At the PBE0-D3(BJ)//ωB97X-D3(BJ) level, the gas-phase dissociative ionization e⁻ + Mo(NtBu)2Me2 → Mo(NtBu)2Me + CH3⁺ + 2 e⁻ (remark: not checked against measurements) shows a thermochemical threshold energy at 0 K of 12.92 eV.